First-principles data

Ni₂PtFe₃ in Cmmm, no. 65, (100) surface, 3.7 Å film; LDA; density of states within about 0.2 eV of the Fermi level: 1.052 states/eV per atom; spin polarisation near the Fermi level: -54.86 %; largest spin moment on one atom: 3.038 μB
IrTi₃Si₄ in Pm, no. 6, neutral silicon-on-iridium antisite, 32-atom cell, from the pure elements; r2SCAN; defect formation energy: 2.7 eV